Computed values

Within r2SCAN with spin–orbit coupling, negative charge carriers (e⁻) in γ-TaON is found to have a max. power factor/τ (T = 300 K) of 13 ×10¹⁰ W/(m K² s), a max. power factor/τ (T = 600 K) of 30 ×10¹⁰ W/(m K² s) and a max. power factor/τ (T = 900 K) of 46 ×10¹⁰ W/(m K² s). Holes in zinc-blende AgI was studied in HSE06 with spin–orbit coupling, where its max. power factor/τ (T = 300 K) equals 6.7 ×10¹⁰ W/(m K² s), its max. power factor/τ (T = 600 K) equals 19 ×10¹⁰ W/(m K² s) and its max. power factor/τ (T = 900 K) equals 35 ×10¹⁰ W/(m K² s). Within r2SCAN with spin–orbit coupling, holes in Ge₃(PO₄)F₃ (P1) is found to have a max. power factor/τ (T = 300 K) of 10 ×10¹⁰ W/(m K² s), a max. power factor/τ (T = 600 K) of 20 ×10¹⁰ W/(m K² s) and a max. power factor/τ (T = 900 K) of 23 ×10¹⁰ W/(m K² s). Within r2SCAN with spin–orbit coupling, holes in Pd3P2Se6S2 (P-3m1) (remark: The undoped crystal's own electrons and holes change the coefficient by 10 μV/K or more up to 10¹⁸ per cm³ at 900 K, and the second set's often at heavier doping and lower temperature too. Those values hang on the gap, and on giving electrons and holes the same relaxation time. r2SCAN usually makes a gap too narrow. HSE06 gives these bands a gap of 2.07 eV) is found to have a max. power factor/τ (T = 300 K) of 6.6 ×10¹⁰ W/(m K² s), a max. power factor/τ (T = 600 K) of 13 ×10¹⁰ W/(m K² s) and a max. power factor/τ (T = 900 K) of 16 ×10¹⁰ W/(m K² s). Holes in CaSn₂S₃ (I4/mmm) was studied in r2SCAN with spin–orbit coupling (remark: The undoped crystal's own electrons and holes change the coefficient by 10 μV/K or more up to 10¹⁹ per cm³ at 600 K and up to 10¹⁹ at 900 K, and the second set's often at heavier doping and lower temperature too. Those values hang on the gap, and on giving electrons and holes the same relaxation time. r2SCAN usually makes a gap too narrow. HSE06 gives these bands a gap of 0.47 eV), where its max. power factor/τ (T = 300 K) equals 8.9 ×10¹⁰ W/(m K² s), its max. power factor/τ (T = 600 K) equals 22 ×10¹⁰ W/(m K² s) and its max. power factor/τ (T = 900 K) equals 42 ×10¹⁰ W/(m K² s). Negative charge carriers (e⁻) in Mg₂SnSiP₄ (I4̄) was studied in HSE06 with spin–orbit coupling, where its peak relaxation-time-normalized power factor at room temperature with S at least 100 μV K⁻¹ in absolute value equals 7.7 ×10¹⁰ W/(m K² s) and its peak relaxation-time-normalized power factor at 600 K with S at least 100 μV K⁻¹ in absolute value equals 28 ×10¹⁰ W/(m K² s). Holes in CuPtRhS₄ (Imma) was studied in r2SCAN with spin–orbit coupling (remark: The undoped crystal's own electrons and holes change the coefficient by 10 μV/K or more up to 10¹⁹ per cm³ at 600 K and up to 10²⁰ at 900 K, and the second set's often at heavier doping and lower temperature too. Those values, of which some even have their sign reversed, hang on the gap, and on giving electrons and holes the same relaxation time. r2SCAN usually makes a gap too narrow. HSE06 gives these bands a gap of 1.32 eV), where its max. power factor/τ (T = 300 K) equals 32 ×10¹⁰ W/(m K² s), its max. power factor/τ (T = 600 K) equals 42 ×10¹⁰ W/(m K² s) and its max. power factor/τ (T = 900 K) equals 49 ×10¹⁰ W/(m K² s). Within r2SCAN with spin–orbit coupling, negative charge carriers (e⁻) in C₅H₈LiNO₄ (P1) (remark: The electrons are so heavy that they may hop rather than move in bands, which the calculation assumes) is found to have a max. power factor/τ (T = 300 K) of 5.4 ×10¹⁰ W/(m K² s), a max. power factor/τ (T = 600 K) of 6.1 ×10¹⁰ W/(m K² s) and a max. power factor/τ (T = 900 K) of 6.0 ×10¹⁰ W/(m K² s).